Task: estimate the DFT-PBEsol result for Al<sub>4</sub>B<sub>4</sub>AsP<sub>5</sub>Sb<sub>2</sub> (P1).
Answer: density of states within about 0.4 eV of the Fermi level 0.170 states/eV per atom and energy of mixing from Al2B2As3Sb and Al2B2P3Sb in the Cm structure -1.392 meV/atom